Computed values

## RuSc2Zn2 (I4/mmm)
DFT-PBEsol results
D(E) averaged from about 0.4 eV below to about 0.4 eV above EF: 0.395 states/eV per atom